1. CaRu2C2 [I4/mmm]: r2SCAN+SOC V/N 14 Å3/atom
2. PtSSe [P-3m1, No. 164]: rVV10 N(E) within ~0.4 eV of EF 0.257 states/eV per atom
3. Sc3GeS2 [Immm, No. 71], (001) surface plane, 5.6 Å slab: r2SCAN nearest-neighbor distance averaged over all atoms 2.615 Å, film thickness t from the outermost nuclear positions 3.827 Å, shortest interatomic distance 2.567 Å
4. CaMnNiP2 [I-4m2], (100) surface, 3.8 Å film: HSE06 net magnetic moment μ 0.8 μB/atom